Simulation summary

hybrid DFT (HSE06) predicts that the complex formed by a vacancy on the Si sublattice and a vacancy on the O sublattice in α-quartz silicon(IV) oxide (charge +1, spin 1/2, about C1 symmetry, nucleus: Si with 4 O at 1.58 to 1.89 Å, 2.84 Å from the atom with the most spin) (remark: this charge is never the stable one; the isotropic part lacks core polarization) has an isotropic HFCC of ²⁹Si of 11.0 MHz and a b(²⁹Si) (A∥ = a + 2b) of -1.26 MHz.

r²SCAN on HSE06 geometries gives C on O's site next to a vacancy of O in β-Ga2O3 (C2/m) (charge +1, spin 1/2, on the O site with 3 Ga at a mean 1.91 Å and the O site with 4 Ga at a mean 2.01 Å, about Cs symmetry, nucleus: Ga with 4 O at 1.82 to 1.86 Å, 4.47 Å from the atom with the most spin, mean of 2 alike) (remark: this charge is never the stable one) an e²qQ/h for ⁶⁹Ga of 16.0 MHz and an atomic spin population (Voronoi partitioning) of 0.003 electrons.

DFT (r2SCAN) predicts that rhombohedral aluminum(III) oxide (R-3c) (corundum-type structure, in shear on (0001) along [1-100], other stresses relaxed) has a normal strain ε$_n$ across the shear plane at γ = 1.4% of 0.0 %, a normal strain ε$_n$ across the shear plane at γ = 3.5% of 0.1 %, a normal strain ε$_n$ across the shear plane at γ = 7% of 0.3 %, a normal strain ε$_n$ across the shear plane at γ = 10.5% of 0.6 %, a normal strain ε$_n$ across the shear plane at γ = 14% of 1.2 % and a normal strain ε$_n$ across the shear plane at γ = 17.5% of 2.0 %.

hybrid DFT (HSE06) predicts that a substitutional Ge impurity at the N site in β-trisilicon tetranitride (P6$_3$/m) (charge -2, spin 1/2, on the N site with 3 Si at a mean 1.74 Å, about Cs symmetry, nucleus: Si with 4 N at 1.72 to 1.74 Å, 4.54 Å from the atom with the most spin) (remark: this charge is never the stable one; the isotropic part lacks core polarization) has a ²⁹Si A-tensor principal component of least magnitude of -57.4 MHz, a ²⁹Si A-tensor principal component of second-largest magnitude of -57.7 MHz and a ²⁹Si principal hyperfine coupling constant of largest magnitude of -68.2 MHz.

DFT (r2SCAN) predicts that an O atom (bonded to 4 Zn; 3.25 Å from the defect) at an O vacancy (charge 0; the missing O was bonded to 1 In and 3 Zn; nearest metals In at 1.9 Å, Zn at 2.0 Å, Zn at 2.5 Å, Zn at 2.6 Å and Zn at 3.3 Å) in amorphous ternary oxide containing indium and zinc in a mole ratio of 1 to 2 (remark: not checked against measurements; a learned potential made the glass; the structure isn't a minimum in HSE06; includes a lasting rearrangement of the glass; with the core hole its sign may differ) has an O 1s BE shift (initial state only) vs. mean O BE of the defect-free film of 0.52 eV and an O 1s binding energy shift in the initial-state approximation, relative to the same atom without the defect of 0.20 eV.

LAK on r²SCAN geometries predicts that an O atom (neighbours In at 2.12 Å (which has 5 O), In at 2.13 Å (5 O), In at 2.28 Å (5 O), In at 2.45 Å (5 O); 2.85 Å from the defect) at an O vacancy (charge +1; the missing O was bonded to 2 In, 1 Ga and 1 Zn; nearest metals In at 2.1 Å, Zn at 2.3 Å, In at 2.6 Å, In at 3.2 Å and Ga at 3.2 Å) in amorphous In-Ga-Zn oxide (In:Ga:Zn = 5:1:3) (remark: a learned potential made the glass; it may ionize in a larger cell; this form is never the stable one in HSE06) has a s contribution to the local spin moment in the PAW sphere of 0.007 electrons and a l = 1 projected spin population in the atom's PAW augmentation sphere of 0.038 electrons.

CCSD(T)//ωB97X-D3(BJ) predicts that the gas-phase addition reaction of MoO$_2$I$_2$ with SiH$_4$ giving Mo(SiH$_3$O)(OH)I$_2$ (remark: not checked against measurements; its basis overbinds saddles with such heavy atoms, so the barrier is probably too low) has an activation enthalpy at 298 K relative to the separated reactants on the singlet surface of 167.2 kJ/mol.

PBE0-D3(BJ)//ωB97X-D3(BJ) predicts that the gas-phase dissociative ionization e⁻ + GeMe(OH) → GeMe⁺ + OH + 2 e⁻ (remark: not checked against measurements) has a thermochemical threshold at 0 K of 11.29 eV.